Task: estimate the r2SCAN, harmonic result for YCu26 in Fm-3m.
Answer: min. optical phonon freq. at Γ (DFT-r2SCAN, neg. if imag.) 68 cm-1, highest optical phonon frequency at the Gamma point calculated with r2SCAN without LO/TO splitting 252 cm-1, minimum r2SCAN phonon frequency at cell-doubling zone-boundary points (negative if imaginary) 49 cm-1, largest imaginary phonon frequency (r2SCAN, given as negative, 0 if none) 0 cm-1, ω_max (r2SCAN) 280 cm-1 and r2SCAN phonon frequency averaged over all modes 160 cm-1